First-principles data

* Ni2LaMgP2 (11-20) surface in P-3m1, 4.0 Å slab: DFT-HSE06 density of states within about 0.2 eV of the Fermi energy 0.292 states/eV per atom
* Zr3Se4Te2 in C2/m: DFT-r2SCAN (remark: doubtful: it includes the strain energy of another functional's geometry) formation energy per atom -1.4 eV per atom
* Be2MgP2 in P-3m1: DFT-r2SCAN formation energy per atom -0.6 eV per atom
* BiLa3O in R-3m: MS0 density of states within about 0.4 eV of the Fermi energy 1.029 states/eV per atom
* CdTl2GeSe4 (001) surface in I-42m, 13.4 Å slab: DFT-PBEsol vacuum work function 5.2 eV
* CoAl5 in P-3m1: DFT-HSE06 total magnetic moment per atom 0.2 Bohr magnetons per atom
* InPtBa2O6 in Fm-3m: DFT-r2SCAN unit cell dimension a 8.239 Å
* AuCu2In4, (100) film, about 11 Å thick (on the ordered crystal's own axes), with Cd for the outermost In: DFT-PBEsol average nearest-neighbor distance 2.623 Å, thickness between the outermost atoms 9.726 Å, substituent–host NN distance in the slab 2.626 Å
* ZrOTe in P4/nmm, ultrathin sheet, 2 ML: r²SCAN+D3(BJ) cleavage energy 0.4 J/m^2
* CuLiAu6La8 in Fmm2: BEEF-vdW density of states within about 0.4 eV of the Fermi energy 1.052 states/eV per atom
* Heusler SnPd2Y (110) surface, 7.1 Å slab: HISS density of states within about 0.2 eV of the Fermi energy 0.294 states/eV per atom
* SnSc2As in R-3m: DFT-PBEsol density of states within about 0.4 eV of the Fermi energy 0.370 states/eV per atom
* BaInP in P4/nmm, neutral In vacancy, 24-atom cell, from the pure elements: DFT-HSE06 (remark: doubtful: it includes the strain energy of another functional's geometry) energy of formation 1.7 eV
* FeLaSi2 (100) surface in Cmcm, 4.1 Å slab: DFT-r2SCAN surface formation energy 1.6 J/m^2
* Sn4Ge3 in P1: BEEF-vdW density of states within about 0.4 eV of the Fermi energy 0.111 states/eV per atom
* Ge2BiInTe5 in P3m1, neutral Te vacancy (site 4 of 5), 36-atom cell: rVV10 density of states within about 0.4 eV of the Fermi energy 0.353 states/eV per atom